Computed values

Crystal	Space group	System	Functional	Density of states within about 0.2 eV of the Fermi level [states/eV per atom]
(11-20)-oriented HfTaCN surface	#156	6.2 Å slab	EV93	0.543
Pd₆Ge₂Sb	#189	-	DFT (r2SCAN)	0.148